Simulation summary

The (11-20) surface of CuZnTe2 (space group P3m1) (film thickness 6.2 Å) was studied in r2SCAN+rVV10, where its electronic density of states near the Fermi level (within about 0.2 eV) equals 0.737 states/eV per atom.

Within DFT (r2SCAN), a (001) film of Rh2Ni3 (about 13 Å thick ({110} on the underlying cubic axes), with Cu for the outermost Ni) is found to have an electronic density of states near the Fermi level (within about 0.2 eV) of 1.023 states/eV per atom, a spin polarization near EF of -52.69 % and a highest spin magnetic moment among all atomic sites of 0.937 Bohr magnetons.